Simulation summary

Pb5Sn2Se2Te5 [Cm], Bi substituting for Pb (site 2 of 5), 1 in 15 | r2SCAN | unit-cell parameter a: 7.800 Å | cell length b: 4.497 Å | c: 26.10 Å | average distance from the dopant site to its 6 nearest neighbors: 3.192 Å | relative change in mean atomic volume: -0.118 %
tetragonal ZnCo4(100) slab [I4/m, #87], 8.3 Å thick layer | HISS (remark: doubtful: the cells may be in different spin or electronic states, so their differences needn't come from the stated change) | work function: 4.02 eV
Al3AsSb2 [Pm], Si substituting for Al (site 4 of 6), 1 in 12 | LDA (remark: doubtful: it includes the strain energy of another functional's geometry) | energy of substitution: 1.46 eV
hexagonal BiZnFr(11-20) slab [P-6m2, #187], 7.0 Å thick layer | optPBE-vdW (remark: doubtful: it includes the strain energy of another functional's geometry) | E_surf: 0.30 J/m2
tetragonal AlPt3Y2Ge4 [P-4m2, #115], In dopant on a Ge site (site 3 of 3), site fraction 1/16 | r2SCAN+SOC (remark: doubtful) | DOS near E_F (about ±0.4 eV): 0.296 states/eV per atom
montroydite (HgO) | r2SCAN+rVV10 | median optical excitation energy: 5.675 eV
orthorhombic Ti2ScLiO6 [Pmc21, #26], neutral O vacancy (next to 1 Li and 2 Ti), simulation box of 40 atoms | DD-r2SCANH | calculated max. energy gap near E_F: 3.567 eV | calculated HOMO-LUMO energy gap ΔE_HL: 1.820 eV
orthorhombic Cs2As3 [Fmmm, #69], Si dopant on an As site (site 2 of 2), site fraction 1/18 | HSE06 | unit-cell parameter a: 9.876 Å | cell length b: 10.47 Å | c: 15.95 Å | average distance from the dopant site to its 2 nearest neighbors: 2.303 Å | relative change in mean atomic volume: 0.198 %
NbOBr2, Sb substituting for Nb in a sheet, 1 in 8 | r2SCAN+SOC (remark: doubtful: it includes the strain energy of another functional's geometry) | energy of substitution: 4.50 eV
rhombohedral ZnZr2N [R-3m, #166], Hf dopant on a Zr site, site fraction 1/14 | r2SCAN+rVV10 | DOS near E_F (about ±0.4 eV): 0.432 states/eV per atom
tetragonal VOF [P41212, #92] | r2SCAN+rVV10 | largest atomic spin magnetic moment: 1.643 μ_B
cubic MnCr2V [F-43m, #216], neutral Mn vacancy, 32-atom supercell, elemental reference states | PET-OMat-S (machine-learned potential) | E_form: 2.90 eV
tetragonal Mo3VTa2(110) slab [P4/mmm, #123], 8.9 Å thick layer | r2SCAN | E_surf: 2.80 J/m2
Rb2PdSSe [Cmc21], (100) surface, 7.4 Å film | HSE06 | calculated E_gap: 1.41 eV
Lu4SO7 [Cm] | r2SCAN+D4 | CBM effective mass: 1.77 m_0
AlB2-type CrB2 [P6/mmm], (10-11) surface, 3.9 Å film | PBEsol | calculated E_gap: 0.00 eV [observed: bulk CrB2 (P6/mmm): band gap 0 eV (a metal, no gap)]
tetragonal TaBa2O4(001) slab [I4/mmm, #139], 13.3 Å thick layer | r2SCAN | mean distance to the closest neighbouring atom: 2.229 Å | height difference between the highest and lowest nuclei in the film: 10.84 Å | minimum nearest-neighbour distance: 1.953 Å
MgSn4ZnO6 [Cm], sheet, 1 layer | LDA (remark: doubtful) | valence band maximum below the vacuum level: 5.27 eV
triclinic InLiF3 [P-1, #2] | PBEsol | mean atomic volume: 15.7 A^3/atom
tetragonal AlRh4(110) slab [I4/m, #87], 12.6 Å thick layer | EV93 | work function: 4.11 eV
orthorhombic Sn4AuRb3(100) slab [Pmmn, #59], 10.6 Å thick layer | HSE06 | calculated E_gap: 0.40 eV
hexagonal RhMg2Si [P63/mmc, #194], neutral Mg vacancy, 32-atom supercell, elemental reference states | PBEsol | E_form: 1.04 eV
cubic Zn4Pd13La6 [Im-3m, #229], Co dopant on a Pd site (6-fold site), site fraction 1/26 | HSE06 | DOS near E_F (about ±0.4 eV): 0.331 states/eV per atom
trigonal Cd2OsC6N6 [P-31m, #162], neutral Cd vacancy, 30-atom supercell, elemental reference states | HSE06 (remark: doubtful: it includes the strain energy of another functional's geometry) | E_form: 5.68 eV